* HI/α-cristobalite SiO<sub>2</sub>(101), surface groups: 2.4 OSiMe3 nm⁻² + 2.4 OH nm⁻², coverage 0.61 × 10¹⁴ cm⁻², molecular state: r2SCAN+rVV10 (remark: one of several forms of this termination) d<sub>min</sub>(H···O) for I-H···O hydrogen bonds donated by the adsorbate 1.88 Å, largest adsorption-induced change in I-H bond length 0.025 Å
* Ti(OiPr)4 adsorbed on β-Si3N4(0001) with 6.0 F and 6.0 NH per nm², coverage 0.67 × 10¹⁴ cm⁻², molecular state: r2SCAN+rVV10 N-H(surf)···O hydrogen bond length (shortest, H···O) 2.18 Å, largest adsorption-induced change in Ti-O bond length 0.019 Å, largest adsorption-induced change in C-O bond length 0.013 Å